DFT (r2SCAN) predicts that KBa₂O₆Br in R-3, #148 (on the lattice of KBa2O6I) has an electron effective mass m* of 0.70 m0. When Nb2O5 (α) is measured, the electron mass is 4 m_e (oxygen-deficient, n-type, Seebeck effect). hybrid DFT (HSE06) predicts that R-Nb₂O₅ in C2/m, #12 (+0.75% biaxial strain in the (100) plane) has an electron effective mass m* of 0.70 m0. rev-vdW-DF2 predicts that Tl₂O in R-3m, #166 (+1.5% uniaxial strain along [11-20]) (remark: doubtful) has an electron effective mass m* of 0.16 m0. r2SCAN+rVV10 gives ordered Si₀.₇₅Ge₀.₂₅O₂ in I-42m, #121 an electron effective mass m* of 0.50 m0. DFT (PBEsol) predicts that ordered LiSrAs₀.₇₅P₀.₂₅ in Pm, #6 (at 2 GPa) has an electron effective mass m* of 0.52 m0. DFT (PBEsol) predicts that Li₂HgSnS₂Se₂ in Fmm2, #42 has an electron effective mass m* of 0.16 m0. revTPSS gives ordered AlAs₀.₂₅Sb₀.₇₅ in I-42m, #121 an electron effective mass m* of 0.23 m0. TASK gives ordered LiIn₀.₅Ga₀.₅SeTe in C2, #5 (remark: doubtful) an electron effective mass m* of 0.40 m0. DFT (PBEsol) gives MgV₂O₆ in P-31m, #162 an electron effective mass m* of 2.85 m0. r2SCAN+rVV10 predicts that Li₄H₁₆Sb₃PC₄O₁₂ in P1, #1 has an electron effective mass m* of 0.63 m0. DFT (r2SCAN) predicts that Cs₃FeO₄ in I4/mmm, #139 (remark: doubtful) has an electron effective mass m* of 2.88 m0. DFT (r2SCAN) gives GaSc7N8 in R-3m an electron effective mass m* of 0.32 m0.